crystal, symmetry, system, theory, remark, result
trigonal LaScNi2Sn2, P-3m1, -, MS0, -, electronic DOS in a window of about ±0.2 eV centered on the Fermi energy 0.426 states/eV per atom
La5PSe4, I4/mmm, "(100) surface, 8.5 Å film", hybrid DFT (HSE06), -, electronic DOS in a window of about ±0.2 eV centered on the Fermi energy 0.440 states/eV per atom
HfTa2Al2, -, "(100) film, about 11 Å thick (on the ordered crystal's own axes), with Ga for the outermost Al", mBEEF, -, electronic DOS in a window of about ±0.2 eV centered on the Fermi energy 0.872 states/eV per atom
cubic HoB12, Fm-3m, "(001) facet, slab thickness = 3.7 Å", DFT (PBEsol), doubtful, electronic DOS in a window of about ±0.2 eV centered on the Fermi energy 0.540 states/eV per atom; spin polarization near EF -36.79 %
orthorhombic La3Pt3Ni, Imm2, "(100) facet, slab thickness = 10.1 Å", DFT (r2SCAN), -, electronic DOS in a window of about ±0.2 eV centered on the Fermi energy 0.625 states/eV per atom
La2Rh2Ga, Cmce, -, DFT (PBEsol), -, "electronic DOS in a window of about ±0.2 eV centered on the Fermi energy 0.831 states/eV per atom; Voigt–Reuss–Hill shear modulus 16.14 GPa; isotropic Young's modulus in the Voigt–Reuss–Hill (VRH) scheme 45.85 GPa; Poisson's ratio νH in the Hill approximation 0.420; speed of sound (longitudinal, polycrystalline) 3.676 km s⁻¹; transverse wave speed cT in a polycrystalline solid 1.365 km s⁻¹"
hexagonal Ag5Al, P-62m, "(10-10) facet, slab thickness = 8.6 Å", hybrid DFT (HSE06), doubtful, electronic DOS in a window of about ±0.2 eV centered on the Fermi energy 0.259 states/eV per atom
orthorhombic Pu, Fddd, "(010) facet, slab thickness = 9.7 Å", MS-B86bl, -, electronic DOS in a window of about ±0.2 eV centered on the Fermi energy 2.757 states/eV per atom